- Hf3Ti3TeS5Se6 (P3), distant dopant pair: rVV10 (remark: doubtful: the reference from which the result counts may be unsound) pair association energy (negative favors association) -0.458 eV
- Ta3Nb4Mn (P4/mmm), (110) slab, 4.5 Å thick film: HSE calculated band-gap energy 0.0 eV
- SrAsH (P2_1/m), (110) slab, 15.8 Å thick film: r²SCAN electron affinity (EA) 2.7 eV
- BaSr2Cu (R3m), neutral point defect V_Sr (site 2 of 2), 28-site supercell: SOGGA11 density of states N(E) averaged over approximately EF ± 0.4 eV 1.127 states/eV per atom